Relaxed structures from a DFT study of a Si vacancy near the interface of HfO2 on Si(001)

They can include metastable forms and reference structures, such as a clean host or a free molecule. Learned potentials proposed many of the starting structures, and made any amorphous part.

A periodic cell (H4Hf39O90Si103), relaxed in HSE06:
236
Lattice="10.8885 0 0 0 10.8885 0 -0.3885 -0.5417 31.6355" pbc="T T T"
O 6.406 9.471 0.019
O 1.286 9.309 0.237
O 1.201 4.241 0.421
Si 0.161 10.483 0.437
Si 7.652 8.38 0.467
Si 5.287 10.629 0.453
Si 2.396 3.135 0.615
Si 10.81 5.208 0.748
Si 7.437 3.192 0.79
Si 5.94 5.055 0.853
Si 2.18 8.148 0.954
Si 1.263 1.306 1.675
Si 6.439 1.354 1.805
Si 9.288 9.545 1.759
Si 3.968 4.229 1.946
Si 3.889 9.408 1.93
Si 9.295 3.973 2.002
Si 6.944 6.768 2.148
Si 0.798 6.793 2.286
Si 7.942 0.071 3.074
Si 10.739 2.532 3.128
Si 2.542 -0.002 3.178
Si 5.19 2.718 3.258
Si 2.494 5.487 3.311
Si 5.33 8.094 3.27
Si 10.229 8.262 3.566
Si 8.387 5.395 3.655
Si 9.324 1.308 4.543
Si 1.133 3.977 4.499
Si 1.095 9.56 4.528
Si 6.673 9.572 4.494
Si 3.856 1.345 4.594
Si 6.654 4.046 4.581
Si 3.889 6.812 4.628
Si 10.378 5.311 5.567
Si 8.31 8.258 5.563
Si 5.25 -0.043 5.891
Si 10.715 0.034 5.938
Si 7.942 2.627 5.922
Si 2.518 2.725 5.935
Si 5.297 5.436 5.911
Si 2.444 8.163 5.878
Si 6.825 6.851 7.03
Si 0.965 6.728 7.051
Si 9.319 4.011 7.208
Si 3.872 9.481 7.216
Si 9.356 9.534 7.24
Si 6.572 1.3 7.282
Si 1.187 1.371 7.284
Si 3.897 4.09 7.264
Si 2.429 5.439 8.511
Si 8.007 5.445 8.513
Si 5.339 8.127 8.463
Si 2.548 -0.03 8.583
Si 7.955 -0.045 8.618
Si 5.237 2.702 8.623
Si 10.705 2.721 8.602
Si 10.674 8.117 8.562
Si 3.912 6.784 9.839
Si 9.341 1.35 9.937
Si 6.639 4.11 9.893
Si 9.333 6.757 9.949
Si 1.188 9.482 9.905
Si 3.867 1.325 9.968
Si 1.159 4.07 9.971
Si 6.578 9.473 9.951
Si 5.216 -0.04 11.319
Si 10.733 -0.018 11.259
Si 2.514 2.686 11.33
Si 8 2.765 11.264
Si 5.247 5.41 11.261
Si 10.702 5.425 11.343
Si 7.922 8.081 11.292
Si 2.577 8.15 11.252
Si 9.33 9.491 12.518
Si 6.576 1.432 12.556
Si 3.917 4.038 12.646
Si 1.248 6.78 12.639
Si 1.166 1.321 12.72
Si 9.347 4.064 12.726
Si 6.579 6.728 12.717
Si 3.863 9.483 12.717
Si 7.974 0.046 13.751
Si 10.685 8.153 13.881
Si 2.63 5.414 14.023
Si 2.521 -0.031 14.122
Si -0.146 2.725 14.103
Si 5.255 2.701 14.057
Si 7.964 5.377 14.124
Si 5.199 8.085 14.076
Si 6.662 9.595 15.097
Si 9.232 1.315 15.248
Si 9.451 6.775 15.334
Si 1.297 4.094 15.449
Si 1.097 9.42 15.37
Si 3.948 1.307 15.493
Si 6.572 4.032 15.536
Si 3.904 6.716 15.569
Si 8.105 8.357 16.382
Si 10.313 10.602 16.528
Si 1.962 7.608 16.587
Si 5.535 -0.008 16.699
Si 7.664 2.3 16.706
Si 0.308 5.858 16.657
Si 2.897 2.962 16.831
Si 5.127 5.208 17.054
O 9.163 9.493 17.164
O 6.619 1.122 17.252
O 6.985 7.677 17.299
O 4.017 4.017 17.502
H 8.356 2.842 17.902
O 4.998 9.923 17.936
O 10.587 0.409 17.997
H 2.175 8.034 17.989
O 2.322 2.311 18.213
O -0.052 5.407 18.167
O 5.715 5.764 18.48
Hf 5.988 7.999 19.011
Hf 9.227 10.233 19.296
Hf 1.007 1.4 19.435
O 7.729 8.97 19.402
O 1.691 10.311 19.532
O 3.923 7.921 19.564
Hf 3.7 10.024 19.699
O 10.579 2.835 19.776
O 8.085 0.892 19.898
O 4.338 1.091 19.943
Hf 10.132 4.852 19.941
O 8.596 6.139 19.864
O 5.982 3.025 20.071
Hf 3.947 3.194 20.221
O 10.114 8.761 20.311
O 2.496 4.591 20.478
Hf 6.852 4.96 20.468
O 5.508 9.756 20.62
O 8.526 3.776 20.659
O 6.531 7.118 20.718
O 10.498 0.385 20.763
Hf 6.25 0.925 20.794
O 2.095 2.002 21.044
O 4.828 5.083 21.053
Hf 3.343 6.648 21.129
Hf 8.387 7.853 21.176
Hf 9.23 2.011 21.384
O 0.347 5.277 21.536
Hf 0.862 9.596 21.475
O 1.524 7.66 21.57
O 2.952 10.085 21.624
O 7.652 9.87 21.896
O 7.341 1.933 22.222
O 4.024 2.928 22.241
Hf 1.679 3.829 22.286
O 4.447 7.682 22.326
O 9.153 6.366 22.438
O 6.912 4.94 22.516
O 5.246 0.491 22.648
O -0.204 2.827 22.566
Hf 3.2 0.869 22.743
Hf 5.725 9.125 22.762
O 3.026 5.497 22.914
O 10.216 8.747 22.863
Hf 0.171 6.772 22.998
Hf 5.001 4.589 23.205
O 1.103 -0.211 23.26
O 7.428 7.954 23.254
O 9.262 0.763 23.429
O 2.061 2.273 23.684
Hf 8.643 9.755 23.733
Hf 0.233 1.502 24.108
Hf 6.798 1.488 24.139
O 0.88 5.062 24.078
Hf 7.868 6.009 24.051
O 1.644 7.764 24.346
O 5.851 3.214 24.413
O 6.708 10.36 24.4
O 3.34 -0.255 24.496
O 5.787 5.969 24.562
O 5.02 8.576 24.784
O 9.958 6.648 24.86
O 3.652 4.311 24.999
Hf 2.607 6.052 24.966
O 8.553 4.415 25.293
Hf 1.686 9.605 25.28
O 5.19 1.278 25.625
O 0.3 2.875 25.583
O 8.865 9.611 25.731
O 0.776 0.429 25.805
O 7.989 1.525 25.811
Hf 10.545 4.812 25.811
O 7.697 7.055 25.863
Hf 4.804 10.242 25.929
Hf 5.729 7.243 26.146
Hf 4.433 3.026 26.209
O 3.709 6.816 26.512
O 1.452 5.696 26.582
Hf 9.462 7.777 26.591
O 0.374 8.749 26.734
O 3.076 9.503 26.802
Hf 7.847 3.266 26.963
O 5.921 4.051 27.021
O 6.245 9.167 27.093
Hf 8.056 -0.172 27.381
Hf 0.539 1.825 27.394
O 2.687 2.708 27.368
O 9.838 3.392 27.418
O 9.943 5.997 27.552
O 9.878 0.504 27.881
O 4.547 0.31 28.001
O 7.17 1.643 28.114
Hf 2.454 6.675 28.181
O 6.181 6.678 28.156
O 8.971 8.906 28.234
O 1.486 0.217 28.57
Hf -0.02 9.719 28.72
O 7.871 4.299 28.805
O 3.778 5.27 28.76
Hf 3.163 9.927 28.848
Hf 5.905 4.843 29.04
O 1.667 8.456 29.02
O 0.638 2.986 29.094
Hf 10.207 4.642 29.071
O 4.874 2.95 29.214
Hf 2.628 3.597 29.198
O 1.304 5.362 29.213
O 4.336 8.332 29.198
Hf 6.341 8.415 29.238
O 6.974 10.355 29.255
Hf 5.695 1.115 29.355
O 10.242 10.229 30.547
O 4.387 -0.152 30.643
O 7.52 7.387 30.571
O 2.72 2.43 30.814
H 7.37 2.383 30.962
O 5.534 5.108 30.978
O 9.824 5.125 30.958
H 2.325 6.683 31.546

A periodic cell (H4Hf39O90Si103, charge -1, net moment 1 μB), relaxed in HSE06:
236
Lattice="10.8885 0 0 0 10.8885 0 -0.3885 -0.5417 31.6355" pbc="T T T"
O 1.347 9.416 0.145
O 1.113 4.075 0.398
Si 7.618 8.415 0.427
Si 0.185 10.555 0.401
Si 5.362 10.742 0.434
Si 2.416 3.106 0.625
Si 2.416 8.289 0.668
Si 10.859 5.192 0.759
Si 6.033 5.139 0.952
Si 7.638 3.395 1.078
Si 9.336 9.535 1.642
Si 1.234 1.349 1.731
Si 6.593 1.408 1.812
Si 4.04 4.194 1.932
Si 1.188 6.793 1.934
Si 3.932 9.543 1.893
Si 7.002 6.919 2.189
Si 9.348 4.364 2.41
Si 8.005 -0.014 3.09
Si 10.525 8.079 3.107
Si 2.474 -0.04 3.199
Si 5.171 2.619 3.247
Si 10.748 2.653 3.203
Si 5.297 8.159 3.212
Si 2.586 5.454 3.273
Si 8.979 6.458 3.943
Si 9.357 1.291 4.521
Si 1.067 9.416 4.484
Si 6.652 9.528 4.516
Si 3.833 1.272 4.601
Si 1.215 4.019 4.564
Si 6.584 3.954 4.557
Si 3.923 6.815 4.594
Si 10.569 5.429 5.675
Si 7.981 7.967 5.675
Si 5.267 -0.058 5.896
Si 10.665 -0.1 5.882
Si 7.988 2.642 5.883
Si 2.527 2.664 5.943
Si 5.264 5.377 5.89
Si 2.474 8.121 5.884
Si 1.136 1.283 7.236
Si 9.365 4.047 7.17
Si 1.085 6.698 7.165
Si 6.635 6.761 7.193
Si 9.298 9.35 7.155
Si 3.872 9.466 7.22
Si 6.616 1.292 7.261
Si 3.899 4.018 7.276
Si 7.997 5.391 8.535
Si 2.525 -0.058 8.572
Si 7.967 -0.138 8.562
Si 5.268 2.658 8.626
Si 10.676 2.67 8.565
Si 2.483 5.381 8.579
Si 5.234 8.087 8.557
Si 10.679 8.075 8.572
Si 9.331 1.282 9.907
Si 6.65 4.056 9.922
Si 3.886 6.731 9.937
Si 6.57 9.438 9.95
Si 1.175 9.453 9.912
Si 3.864 1.287 9.956
Si 1.147 3.999 9.963
Si 9.329 6.715 9.953
Si 5.207 -0.077 11.318
Si 10.727 -0.048 11.263
Si 2.514 2.641 11.33
Si 8.001 2.693 11.266
Si 5.266 5.367 11.3
Si 10.695 5.37 11.338
Si 7.919 8.046 11.292
Si 2.536 8.111 11.29
Si 9.324 9.457 12.521
Si 6.563 1.389 12.565
Si 1.166 1.283 12.726
Si 3.909 3.998 12.658
Si 9.343 4.011 12.725
Si 1.216 6.734 12.659
Si 6.591 6.694 12.736
Si 3.855 9.445 12.724
Si 7.965 0.006 13.755
Si 10.665 8.117 13.895
Si 2.621 5.379 14.031
Si 2.518 -0.066 14.131
Si -0.144 2.689 14.108
Si 5.248 2.666 14.067
Si 7.969 5.335 14.132
Si 5.197 8.051 14.083
Si 6.657 9.561 15.107
Si 9.226 1.281 15.246
Si 9.441 6.739 15.35
Si 1.09 9.387 15.375
Si 3.942 1.276 15.504
Si 6.567 4 15.544
Si 1.29 4.063 15.459
Si 3.899 6.683 15.574
Si 8.101 8.326 16.393
Si 10.308 10.574 16.531
Si 1.96 7.579 16.592
Si 5.534 -0.033 16.703
Si 7.664 2.269 16.708
Si 0.306 5.832 16.666
Si 2.895 2.938 16.836
Si 5.123 5.181 17.063
O 9.159 9.466 17.175
O 6.622 1.091 17.262
O 6.98 7.653 17.317
O 4.013 3.991 17.518
H 8.362 2.809 17.901
O 4.994 9.902 17.945
O 10.576 0.396 17.997
H 2.172 8.006 17.994
O 2.313 2.296 18.221
O -0.055 5.395 18.181
O 5.707 5.744 18.49
Hf 5.973 7.997 19.012
Hf 9.213 10.23 19.296
Hf 0.991 1.397 19.436
O 7.711 8.973 19.406
O 1.679 10.308 19.535
O 3.909 7.917 19.568
Hf 3.689 10.022 19.702
O 10.565 2.833 19.776
O 8.077 0.894 19.9
O 4.328 1.089 19.941
O 8.587 6.141 19.871
Hf 10.122 4.852 19.951
O 5.97 3.023 20.076
Hf 3.935 3.195 20.219
O 10.098 8.761 20.317
O 2.484 4.594 20.479
Hf 6.838 4.961 20.467
O 5.493 9.755 20.625
O 8.513 3.776 20.661
O 6.519 7.117 20.718
O 10.485 0.384 20.764
Hf 6.24 0.923 20.796
O 2.085 2.005 21.041
O 4.815 5.086 21.054
Hf 3.33 6.65 21.133
Hf 8.371 7.855 21.179
Hf 9.219 2.011 21.386
O 0.339 5.285 21.543
Hf 0.851 9.6 21.477
O 1.512 7.665 21.571
O 2.942 10.087 21.625
O 7.636 9.882 21.896
O 7.33 1.937 22.222
O 4.01 2.937 22.242
Hf 1.673 3.838 22.291
O 4.438 7.682 22.325
O 9.145 6.376 22.444
O 6.902 4.952 22.516
O 5.233 0.5 22.642
O -0.213 2.836 22.56
Hf 3.188 0.877 22.739
Hf 5.708 9.131 22.768
O 3.013 5.504 22.919
O 10.208 8.759 22.871
Hf 0.164 6.78 23.006
Hf 4.991 4.603 23.209
O 1.094 -0.196 23.252
O 7.417 7.965 23.252
O 9.256 0.769 23.421
O 2.05 2.282 23.682
Hf 8.63 9.765 23.732
Hf 0.221 1.517 24.107
Hf 6.782 1.504 24.141
O 0.871 5.076 24.087
Hf 7.857 6.019 24.057
O 1.643 7.771 24.342
O 5.849 3.235 24.413
O 6.689 10.373 24.399
O 3.335 -0.248 24.479
O 5.779 5.982 24.564
O 5.006 8.579 24.78
O 9.951 6.665 24.865
O 3.646 4.323 25.004
Hf 2.598 6.062 24.984
O 8.547 4.434 25.29
Hf 1.673 9.617 25.273
O 5.172 1.297 25.613
O 0.29 2.897 25.573
O 8.841 9.626 25.726
O 0.779 0.452 25.794
O 7.977 1.547 25.8
Hf 10.538 4.835 25.824
O 7.688 7.07 25.865
Hf 4.795 10.254 25.915
Hf 4.433 3.047 26.222
Hf 5.72 7.253 26.159
O 3.701 6.825 26.527
O 1.448 5.71 26.599
Hf 9.454 7.794 26.598
O 0.355 8.775 26.698
O 3.064 9.525 26.787
Hf 7.837 3.293 26.966
O 5.917 4.081 27.024
O 6.221 9.177 27.085
Hf 8.049 -0.146 27.373
Hf 0.539 1.854 27.384
O 2.689 2.739 27.37
O 9.834 3.415 27.412
O 9.932 6.02 27.56
O 9.87 0.538 27.852
O 4.534 0.333 27.974
O 7.168 1.67 28.106
Hf 2.466 6.7 28.218
O 6.158 6.697 28.163
O 8.974 8.94 28.231
O 1.484 0.255 28.54
Hf -0.032 9.764 28.711
O 7.873 4.32 28.796
O 3.78 5.292 28.808
Hf 3.143 9.957 28.833
O 1.639 8.495 28.983
O 0.638 3.008 29.08
Hf 10.196 4.648 29.084
Hf 5.911 4.864 29.081
O 4.879 2.97 29.201
Hf 2.621 3.614 29.214
O 1.294 5.387 29.236
O 4.285 8.338 29.162
Hf 6.3 8.443 29.242
O 6.964 10.38 29.222
Hf 5.673 1.13 29.329
O 7.471 7.383 30.53
O 10.265 10.337 30.511
O 4.394 -0.099 30.61
O 2.721 2.427 30.803
O 9.783 5.027 30.977
O 5.604 5.061 31.019
H 2.672 7.095 31.13
H 7.778 2.665 31.311
O 6.021 9.002 31.558

A periodic cell (H4Hf39O90Si103, charge -2), relaxed in HSE06:
236
Lattice="10.8885 0 0 0 10.8885 0 -0.3885 -0.5417 31.6355" pbc="T T T"
O 1.35 9.419 0.135
O 1.214 4.124 0.305
Si 7.617 8.412 0.435
Si 0.186 10.555 0.417
Si 5.377 10.762 0.446
Si 2.47 3.112 0.606
Si 0.029 5.183 0.734
Si 2.421 8.297 0.671
Si 6.031 5.102 0.951
Si 7.651 3.388 1.094
Si 9.344 9.518 1.648
Si 1.251 1.362 1.713
Si 6.589 1.42 1.848
Si 1.198 6.797 1.932
Si 3.943 9.545 1.892
Si 4.059 4.167 1.962
Si 6.982 6.896 2.165
Si 9.412 4.38 2.346
Si 8.005 -0.025 3.091
Si 10.516 8.049 3.124
Si 2.489 -0.025 3.192
Si 10.754 2.652 3.191
Si 5.293 8.14 3.212
Si 5.227 2.663 3.326
Si 2.59 5.45 3.268
Si 8.94 6.382 3.895
Si 6.725 4.144 4.412
Si 9.338 1.308 4.518
Si 1.065 9.424 4.463
Si 6.649 9.513 4.515
Si 3.852 1.283 4.596
Si 1.219 4.01 4.56
Si 3.927 6.794 4.607
Si 10.547 5.402 5.658
Si 7.969 7.928 5.652
Si 7.921 2.68 5.829
Si 5.259 -0.07 5.894
Si 2.524 2.651 5.943
Si 5.269 5.315 5.865
Si 2.462 8.114 5.869
Si 10.65 10.787 5.866
Si 1.067 6.685 7.144
Si 9.28 9.331 7.129
Si 1.123 1.273 7.228
Si 6.619 1.294 7.236
Si 9.34 4.015 7.15
Si 6.608 6.736 7.173
Si 3.864 9.451 7.213
Si 3.889 4.017 7.272
Si 7.986 5.378 8.515
Si 5.226 8.069 8.547
Si 7.955 10.74 8.541
Si 2.515 -0.07 8.562
Si 5.256 2.643 8.612
Si 10.66 2.659 8.557
Si 2.464 5.37 8.568
Si 10.664 8.064 8.555
Si 3.856 1.275 9.947
Si 9.32 1.264 9.896
Si 6.64 4.043 9.908
Si 3.872 6.718 9.927
Si 9.316 6.701 9.939
Si 1.163 9.44 9.901
Si 6.562 9.426 9.936
Si 1.13 3.991 9.956
Si 5.199 -0.09 11.309
Si 10.717 -0.062 11.255
Si 2.503 2.631 11.32
Si 7.992 2.679 11.256
Si 5.257 5.353 11.29
Si 10.681 5.361 11.332
Si 7.909 8.034 11.282
Si 2.526 8.099 11.282
Si 9.315 9.443 12.515
Si 6.556 1.376 12.56
Si 1.157 1.272 12.718
Si 3.9 3.985 12.651
Si 9.331 3.999 12.719
Si 1.206 6.724 12.653
Si 6.582 6.682 12.728
Si 3.847 9.433 12.717
Si 7.958 -0.007 13.753
Si 10.657 8.106 13.893
Si 2.612 5.368 14.024
Si 2.511 -0.076 14.126
Si -0.153 2.679 14.102
Si 5.242 2.654 14.062
Si 7.96 5.324 14.13
Si 5.19 8.039 14.078
Si 6.651 9.547 15.109
Si 9.22 1.269 15.245
Si 9.435 6.727 15.349
Si 1.084 9.377 15.373
Si 3.937 1.263 15.501
Si 6.558 3.989 15.544
Si 1.283 4.053 15.456
Si 3.891 6.671 15.569
Si 8.101 8.318 16.396
Si 10.306 10.567 16.533
Si 1.954 7.569 16.591
Si 5.529 -0.046 16.705
Si 7.656 2.258 16.705
Si 0.301 5.822 16.666
Si 2.889 2.927 16.83
Si 5.113 5.171 17.064
O 9.158 9.458 17.182
O 6.617 1.078 17.264
O 6.988 7.645 17.331
O 4.003 3.981 17.519
H 8.354 2.798 17.9
O 10.579 0.386 18.004
H 2.167 7.991 17.996
O 4.994 9.89 17.954
O 2.298 2.277 18.206
O -0.059 5.393 18.187
O 5.694 5.739 18.494
Hf 5.97 7.991 19.015
Hf 9.217 10.224 19.301
Hf 0.995 1.395 19.442
O 7.708 8.975 19.419
O 1.682 10.305 19.549
O 3.907 7.91 19.587
Hf 3.693 10.02 19.714
O 10.572 2.834 19.784
O 8.083 0.89 19.904
O 4.341 1.085 19.948
O 8.59 6.142 19.887
Hf 10.126 4.854 19.961
O 5.979 3.022 20.087
Hf 3.95 3.19 20.252
O 10.094 8.76 20.336
O 2.495 4.592 20.502
Hf 6.839 4.955 20.48
O 5.491 9.748 20.639
O 8.519 3.776 20.669
O 6.515 7.11 20.719
O 10.489 0.383 20.77
Hf 6.251 0.902 20.811
O 2.097 2.009 21.044
O 4.824 5.078 21.081
Hf 3.347 6.645 21.159
Hf 8.362 7.854 21.186
Hf 9.222 2.008 21.393
Hf 0.859 9.604 21.491
O 0.342 5.295 21.552
O 1.525 7.667 21.593
O 2.95 10.09 21.637
O 7.62 9.906 21.912
O 7.333 1.934 22.229
O 4.034 2.918 22.267
Hf 1.67 3.843 22.302
O 4.441 7.69 22.345
O 6.913 4.959 22.526
O 9.151 6.393 22.457
O -0.214 2.842 22.562
O 5.236 0.495 22.659
Hf 3.188 0.88 22.759
Hf 5.701 9.146 22.797
O 10.221 8.776 22.894
O 3.039 5.477 22.955
Hf 0.173 6.792 23.025
O 1.108 -0.185 23.253
Hf 5.015 4.581 23.254
O 7.418 7.98 23.254
O 9.265 0.772 23.418
O 2.045 2.294 23.682
Hf 8.63 9.774 23.74
Hf 0.223 1.52 24.113
O 0.879 5.082 24.091
Hf 7.861 6.03 24.065
Hf 6.782 1.518 24.152
O 5.927 3.261 24.439
O 1.662 7.764 24.362
O 6.684 10.385 24.432
O 3.336 -0.234 24.497
O 5.773 6.01 24.559
O 5 8.599 24.796
O 9.959 6.682 24.874
Hf 2.622 6.042 25.004
O 3.682 4.299 25.101
O 8.57 4.451 25.277
Hf 1.676 9.613 25.294
O 5.157 1.343 25.649
O 0.285 2.904 25.567
O 8.847 9.641 25.73
O 0.774 0.454 25.799
O 7.995 1.555 25.797
Hf 10.55 4.849 25.829
O 7.688 7.083 25.867
Hf 4.793 10.282 25.935
Hf 5.721 7.272 26.169
Hf 4.448 3.057 26.394
O 3.705 6.843 26.538
O 1.454 5.717 26.606
Hf 9.452 7.807 26.61
O 0.355 8.779 26.706
O 3.062 9.538 26.802
Hf 7.849 3.315 26.946
O 5.987 4.192 26.979
O 6.221 9.196 27.091
Hf 8.048 -0.124 27.368
Hf 0.54 1.871 27.387
O 2.608 2.746 27.382
O 9.842 3.433 27.4
O 9.927 6.036 27.558
O 9.862 0.551 27.862
O 4.529 0.329 27.981
O 7.15 1.699 28.085
Hf 2.465 6.72 28.229
O 6.16 6.732 28.177
O 8.962 8.956 28.236
O 1.477 0.266 28.551
Hf -0.043 9.782 28.731
O 7.888 4.332 28.794
O 3.77 5.307 28.807
O 4.827 2.974 28.91
Hf 3.134 9.968 28.86
Hf 5.923 4.895 29.043
O 1.632 8.511 28.991
O 0.607 3.012 29.104
Hf 10.176 4.66 29.089
O 6.951 -0.465 29.214
Hf 2.577 3.639 29.223
O 1.281 5.405 29.225
O 4.278 8.348 29.167
Hf 5.663 1.155 29.323
Hf 6.296 8.476 29.266
O 7.447 7.376 30.526
O 10.258 10.341 30.522
O 4.403 -0.082 30.608
O 2.811 2.438 30.782
O 5.591 4.933 30.98
O 9.809 5.053 30.97
H 2.673 7.108 31.123
H 7.718 2.635 31.295
O 6.037 9.027 31.54

A periodic cell (H4Hf39O90Si103, charge -2), relaxed in HSE06:
236
Lattice="10.8885 0 0 0 10.8885 0 -0.3885 -0.5417 31.6355" pbc="T T T"
O 1.227 9.375 0.207
O 1.117 4.232 0.376
Si 7.571 8.41 0.431
Si 5.274 10.714 0.435
Si 0.087 10.534 0.456
Si 2.328 3.151 0.624
Si 5.782 5.018 0.785
Si 10.785 5.263 0.765
Si 7.429 3.288 0.875
Si 2.185 8.23 0.885
Si 1.152 1.385 1.732
Si 9.259 9.527 1.724
Si 6.462 1.384 1.821
Si 6.629 6.832 1.941
Si 3.826 9.532 1.899
Si 3.9 4.181 1.986
Si 9.22 4.234 2.156
Si 0.878 6.824 2.234
Si 7.933 0.025 3.086
Si 2.489 0.06 3.196
Si 10.675 2.697 3.219
Si 5.212 8.171 3.221
Si 5.163 2.687 3.283
Si 2.481 5.485 3.348
Si 10.285 8.219 3.492
Si 7.993 5.773 3.577
Si 9.316 1.311 4.537
Si 6.603 4.093 4.545
Si 6.787 9.376 4.469
Si 1.099 9.537 4.511
Si 3.898 1.277 4.632
Si 1.131 4.059 4.645
Si 3.885 6.819 4.639
Si 8.452 7.709 5.241
Si 10.579 5.557 5.836
Si 10.682 -0.033 5.923
Si 7.994 2.713 5.888
Si 5.257 5.403 5.948
Si 2.471 8.163 5.915
Si 5.372 10.748 5.865
Si 2.535 2.669 5.952
Si 6.838 6.775 7.031
Si 9.347 9.284 7.06
Si 6.672 1.276 7.235
Si 9.433 4.043 7.219
Si 3.947 9.45 7.224
Si 1.183 1.297 7.276
Si 3.919 4.015 7.3
Si 1.185 6.687 7.259
Si 8.031 5.386 8.525
Si 5.382 8.055 8.476
Si 8.045 10.717 8.509
Si 2.585 -0.075 8.575
Si 5.308 2.631 8.614
Si 10.725 2.662 8.61
Si 2.577 5.386 8.649
Si 10.726 8.091 8.574
Si 9.383 1.245 9.908
Si 6.697 4.039 9.911
Si 4.021 6.735 9.931
Si 9.371 6.715 9.943
Si 1.233 9.442 9.921
Si 6.634 9.435 9.917
Si 3.909 1.278 9.962
Si 1.195 4.008 9.993
Si -0.103 -0.064 11.275
Si 5.263 -0.093 11.304
Si 2.562 2.634 11.343
Si 8.051 2.674 11.256
Si 5.341 5.348 11.315
Si 10.734 5.378 11.348
Si 7.969 8.045 11.285
Si 2.62 8.098 11.274
Si 9.378 9.442 12.525
Si 6.613 1.374 12.562
Si 1.216 1.274 12.736
Si 3.963 3.988 12.665
Si 9.388 4 12.724
Si 1.282 6.731 12.652
Si 6.657 6.684 12.743
Si 3.914 9.436 12.723
Si 8.014 -0.008 13.756
Si -0.164 8.107 13.896
Si 2.669 5.368 14.035
Si 2.571 -0.077 14.135
Si 5.299 2.649 14.071
Si -0.098 2.681 14.113
Si 8.025 5.323 14.144
Si 5.251 8.036 14.083
Si 6.704 9.549 15.114
Si 9.27 1.27 15.248
Si 9.498 6.729 15.354
Si 1.14 9.38 15.382
Si 3.987 1.265 15.515
Si 1.334 4.056 15.467
Si 6.613 3.987 15.551
Si 3.946 6.675 15.576
Si 8.15 8.313 16.396
Si 10.352 10.566 16.533
Si 2.01 7.572 16.599
Si 5.576 -0.048 16.712
Si 7.706 2.254 16.713
Si 0.355 5.828 16.674
Si 2.935 2.929 16.844
Si 5.161 5.169 17.065
O 9.205 9.455 17.186
O 6.667 1.072 17.273
O 7.036 7.639 17.331
O 4.051 3.983 17.532
H 8.405 2.79 17.908
O 10.611 0.393 18.004
H 2.219 7.998 18.002
O 5.034 9.885 17.961
O 2.346 2.295 18.235
O -0.019 5.404 18.193
O 5.739 5.739 18.496
Hf 5.994 7.993 19
Hf 9.238 10.229 19.293
Hf 1.013 1.398 19.439
O 7.722 8.986 19.417
O 3.929 7.907 19.586
O 1.699 10.305 19.552
Hf 3.708 10.016 19.716
O 10.592 2.841 19.779
O 8.097 0.891 19.893
O 4.351 1.081 19.943
O 8.609 6.154 19.884
Hf 10.141 4.862 19.953
O 5.984 3.023 20.081
Hf 3.953 3.188 20.233
O 10.108 8.766 20.334
O 2.496 4.587 20.497
Hf 6.846 4.964 20.461
O 8.527 3.782 20.646
O 5.501 9.753 20.647
O 6.528 7.12 20.712
O 10.502 0.389 20.765
Hf 6.263 0.906 20.798
O 2.102 1.999 21.052
O 4.828 5.079 21.066
Hf 3.358 6.644 21.155
Hf 8.373 7.861 21.182
Hf 9.232 2.017 21.374
Hf 0.87 9.606 21.489
O 0.347 5.298 21.551
O 1.533 7.669 21.594
O 2.964 10.094 21.641
O 7.626 9.915 21.913
O 7.347 1.937 22.206
O 4.03 2.921 22.258
Hf 1.674 3.839 22.294
O 4.449 7.688 22.341
O 6.916 4.982 22.507
O 9.153 6.398 22.456
O -0.211 2.84 22.557
O 5.245 0.509 22.66
Hf 3.193 0.891 22.758
Hf 5.704 9.153 22.787
O 10.219 8.777 22.891
O 3.044 5.467 22.954
Hf 0.175 6.794 23.023
Hf 5.03 4.57 23.243
O 1.103 -0.188 23.254
O 7.417 7.986 23.25
O 9.254 0.778 23.427
O 2.043 2.296 23.687
Hf 8.629 9.776 23.739
Hf 0.22 1.518 24.11
Hf 6.791 1.517 24.124
O 0.873 5.075 24.087
Hf 7.855 6.037 24.054
O 5.986 3.268 24.38
O 1.655 7.759 24.364
O 6.682 10.384 24.435
O 3.318 -0.22 24.505
O 5.759 6.017 24.546
O 4.984 8.623 24.784
O 9.95 6.681 24.872
Hf 2.622 6.021 24.987
O 3.689 4.28 25.128
O 8.557 4.454 25.267
Hf 1.663 9.609 25.295
O 5.135 1.372 25.637
O 0.253 2.896 25.567
O 8.847 9.641 25.732
O 0.746 0.446 25.804
O 7.983 1.542 25.801
Hf 10.533 4.844 25.821
O 7.672 7.09 25.859
Hf 4.779 10.305 25.929
Hf 5.699 7.29 26.136
Hf 4.38 3.024 26.459
O 3.679 6.872 26.506
O 1.433 5.714 26.588
Hf 9.438 7.809 26.605
O 0.352 8.762 26.723
O 3.048 9.543 26.801
Hf 7.827 3.304 26.915
O 5.961 4.172 26.943
O 6.212 9.21 27.083
Hf 8.023 -0.129 27.362
Hf 0.493 1.865 27.394
O 2.519 2.725 27.389
O 9.808 3.438 27.398
O 9.909 6.034 27.555
O 9.831 0.538 27.882
O 4.515 0.329 27.976
O 7.126 1.701 28.082
O 6.128 6.742 28.146
Hf 2.409 6.724 28.177
O 8.937 8.947 28.238
O 1.442 0.26 28.571
O 3.711 5.29 28.685
O 4.749 2.946 28.817
O 7.846 4.341 28.778
Hf -0.07 9.772 28.758
Hf 5.872 4.893 28.944
Hf 3.113 9.971 28.855
O 1.615 8.508 29.017
O 0.543 3.021 29.122
Hf 10.125 4.677 29.091
O 6.919 -0.462 29.219
Hf 2.511 3.657 29.216
O 1.243 5.412 29.213
O 4.267 8.359 29.178
Hf 6.274 8.479 29.248
Hf 5.653 1.165 29.328
O 7.42 7.386 30.525
O 10.207 10.322 30.548
O 4.354 -0.076 30.603
O 2.709 2.509 30.818
O 5.35 4.864 30.834
H 7.357 2.471 31.032
O 9.773 5.166 30.966
H 2.37 6.857 31.418
O 5.983 9.015 31.55
